DFT results

LiAcFeH6 (space group P3m1), -1% uniaxial strain along [0001]; SevenNet-0 (machine-learned potential); volume 10.1 Å³/atom
PdPt₃In₄ (space group Im3̄m), uniaxially strained by -0.75% along [110]; HSE06; DOS near EF (about ±0.2 eV) 0.287 states/eV per atom; elastic strain energy -0.539 meV per atom; applied uniaxial stress (σ > 0 for tension) 0.137 GPa
Ru3Ga (space group Fm-3m), on the lattice of Co3Ga; r²SCAN; calculated energy band gap 0.00 eV
BaSrCu₃O₅ (space group C2/m), ordered C2/m structure with 80% unlike-atom pairs; r²SCAN; volume 14.1 Å³/atom
ZrCu₂Pb (space group P6₃/mmc); MACE-MPA-0 (machine-learned potential); elastic stiffness coefficient c44 37.77 GPa; ν (Hill average) 0.413
Ca2AuO2Cl (space group R-3m), +2% biaxial strain in the (0001) plane; rSCAN; volume 19.3 Å³/atom
Zr₄PtCu (space group I422); LAK; calculated energy band gap 0.00 eV
Li₂CdGe (space group Fm3̄m); PBEsol; bulk modulus 45 GPa
InB₃NP₃ (space group Pm), P = 6 GPa; GFN1-xTB (tight binding); DOS near EF (about ±0.2 eV) 0.183 states/eV per atom
LaCu3Al2 (space group P6/mmm); vdW-DF-cx; shear modulus (VRH average) 46.48 GPa; Hill Young's modulus EH 120.1 GPa; elastic stiffness coefficient c11 136.6 GPa; elastic stiffness coefficient c12 71.94 GPa; elastic stiffness coefficient c13 64.23 GPa; elastic stiffness coefficient c33 201.4 GPa
Ta4AlGe (space group I422); PET-OMAD-S (machine-learned potential); minimum optical phonon frequency ω_min at the Γ point (imaginary modes negative) 92.03 1/cm
Ni5Ag4 (space group I4/m); PBEsol+DMFT; largest paramagnetic-state d-shell local moment at long times 0.463 μB; maximum instantaneous local moment of a d shell 1.040 μB; m*/m_band 3.036